Simulation summary

Calculations on LuHgOS [#67] with AM05 yield an electronic DOS in a window of about ±0.2 eV centered on the Fermi energy of 0.666 states/eV per atom. Calculations on Mo6PtAg [Pm-3] with r2SCAN+rVV10 yield an electronic DOS in a window of about ±0.2 eV centered on the Fermi energy of 0.765 states/eV per atom.